Formula, Space group, System, Functional, Remark, Result
α-quartz SiO2, P3221, "vanadium (V, which isn't a vacancy) on Si's site, charge 0, spin 1/2, about C2 symmetry, nucleus: O with 2 Si at 1.61 Å, 3.59 Å from the atom with the most spin, mean of 2 alike", DD-PBE0 on HSE06 geometries, -, ¹⁷O Fermi contact term -0.76 MHz; ¹⁷O axial hyperfine parameter b with A∥ = a + 2b -0.28 MHz; ¹⁷O nuclear quadrupole coupling e²Qq/h -5.47 MHz; ∫(ρ↑ − ρ↓) dV over the atom's Voronoi cell 0.001 electrons
aqueous cleavage of the Si-Ge bond of Si(OSiH3)(GeH3)2-GeH3 (a cluster model of SiGe under its native oxide) by water, -, "3 further explicit waters, in pure water, an alternative to the lowest path found, associative path", r²SCAN-D4/SMD//B3LYP-D4, this method missed its lab check; ωB97M-V's barriers for Ge and SiGe are far above those from measured etch rates, activation free energy at 25 °C (largest rise from the reactants or any earlier minimum) 86.9 kJ/mol